First-principles data

Calculations on the water-solvated [B(C2H4NO2)(C2H5NO2)(OH)2] complex (tetrahedral, singlet, ligand bound by 1 amine N and 1 carboxyl O, protonated at amine N; ligand, in any protonation state: glycinate) with ωB97M-V/SMD//B3LYP-D4 with no outer waters yield an intrinsic atomic orbital charge on B of 0.88 e, an intrinsic atomic orbital charge on the C2H5NO2 ligand of 0.41 e, an intrinsic atomic orbital charge on the C2H4NO2 ligand of -0.49 e, a mean intrinsic atomic orbital charge per hydroxide ligand of -0.40 e and an intrinsic atomic orbital charge on the most positive H of 0.402 e.